{"formula": "ordered W0.5Mo0.5Se2", "sg": "Cmm2, #35", "xc": "RPA@r2SCAN", "E_f [eV per atom]": -0.7}
{"formula": "ordered Sc0.6Al0.4N", "sg": "I-4m2, #119", "xc": "r2SCAN+rVV10", "E_f [eV per atom]": -1.8}